Calculations on a C_i center in α-aluminum oxide (charge +4) with HSE06 yield an on-site force constant of C (softest direction) of 25.5 eV/Å², an on-site force constant of C (intermediate direction) of 77.1 eV/Å² and an on-site force constant of C (stiffest direction) of 77.1 eV/Å².
Calculations on the etch step (*Si)2(*SiCl)SnCl + HCl(g) → (*Si)(*SiCl)SnCl2 + *SiH (HCl breaking the Sn-Si back bond; Sn in place of the reacting Si atom) on Si(100)-(2×1), with one Cl on each dimer atom (1.18 nm² cell) with transition-state theory on HSE06-D3(BJ)//r2SCAN+rVV10 with a ωB97M-V cluster correction (remark: r2SCAN+rVV10 missed its lab check on barriers; a higher saddle may lie on the way; a lower path may exist) yield a log10 of the rate of crossing the barrier in s⁻¹ (from the gas at 1 Torr, per free site, 25 °C) of -26.3, a log10 of the rate of crossing the barrier in s⁻¹ (from the gas at 1 Torr, per free site, 250 °C) of -13.8, a log10 of the rate of crossing the barrier in s⁻¹ (from the gas at 1 Torr, per free site, 600 °C) of -7.0, a log10 of the rate constant of crossing the barrier in s⁻¹ (from the adsorbed state, 25 °C) of -19.8 and a log10 of the rate constant of crossing the barrier in s⁻¹ (from the adsorbed state, 250 °C) of -6.4.
Calculations on Si on Hf's site next to a vacancy of Hf in monoclinic HfO2 in P21/c (charge -3, spin 1/2, about C1 symmetry, nucleus: O with 2 Hf at 2.11 to 2.21 Å, with the most spin) with HSE06 yield a principal ¹⁷O hyperfine value (smallest in size) of 86.8 MHz, a principal ¹⁷O hyperfine value (middle in size) of 87.4 MHz, a principal ¹⁷O hyperfine value (largest in size) of -302 MHz and a core-polarization part of the isotropic ¹⁷O hyperfine coupling of 111 MHz.
Calculations on sulfur replacing molybdenum at a (112)[1-10] symmetrical tilt boundary in C11b MoSi2 (2.44 solute atoms per nm²) with r2SCAN yield a shortest S-Si distance of 2.34 Å, a shortest S-Mo distance of 2.59 Å and an expansion normal to the boundary, relative to the clean one of 0.16 Å.
With rev-vdW-DF2 with HSE06 band edges, we obtain for Al on Zn's site in zinc-blende ZnSe in F-43m (with the pure elements as reservoirs) (remark: not checked against measurements) a formation energy with Fermi level in mid gap of -0.43 eV and a most stable charge with Fermi level in mid gap of 1 e.
With PBEsol on r2SCAN+rVV10 geometries, we obtain for a free-standing (001) slab of polar orthorhombic (Pca21) HfO2 with 6 cation layers (polar axis c, 1×2 cell, with 2 × (OH⁻ added on the positive face and H⁺ added on the negative face), doped with 1 Y for Hf and 1 interstitial H per 52 Å² cell, dopants in the outermost cation layer at the polarization's positive face) (remark: not checked against measurements) a solution energy (taking up bixbyite Y2O3 and H2O and giving off monoclinic HfO2) of -1.198 eV per Y.
With HISS, we obtain for a Ge_i center in alpha-germanium (net spin 0 μB at charge +2 and 1 μB at charge +1) (remark: one charge is never the lowest (negative U); from an extrapolated curve; such values missed their lab check) a relaxation energy (charge +1, from the geometry of charge +2) of 0.62 eV.
Calculations on a Zn atom (bonded to 4 O at 1.92 to 2.26 Å) in non-crystalline InGaZnO4 formed by cooling at 270 kelvin per picosecond (defect-free, quenched sample 3) with LAK on r2SCAN geometries (remark: such values missed their lab check; a learned potential made the glass) yield a quadrupole coupling C_Q of ⁶⁷Zn of 33.2 MHz.